{"compound": "cubic VW", "space_group": "Fd-3m, #227", "system": "-0.75% biaxial strain in the (111) plane", "method": "LDA (VWN)", "computed electronic band gap [eV]": 0.00}
{"compound": "tetragonal Zr3MoPt2", "space_group": "P4/mmm, #123", "method": "PET-OMat-S (machine-learned potential)", "B_0 [GPa]": 154}
{"compound": "monoclinic Mg2BN2Br", "space_group": "C2/c, #15", "method": "PBEsol", "lowest optical-branch frequency at the BZ center (negative for an imaginary mode) [cm-1]": 58.18, "direction-averaged optical dielectric constant": 3.810, "static refractive index n(0) averaged over directions": 1.952}
{"compound": "tetragonal Nb2WZn", "space_group": "P4/mmm, #123", "method": "PBEsol", "elastic stiffness constant C13 [GPa]": 145.6, "elastic stiffness constant C33 [GPa]": 255.0, "elastic stiffness constant C44 [GPa]": 89.83, "Poisson's ratio (Hill)": 0.312, "longitudinal wave speed c_L in a polycrystal [km/s]": 5.259, "polycrystalline transverse sound velocity [km/s]": 2.749}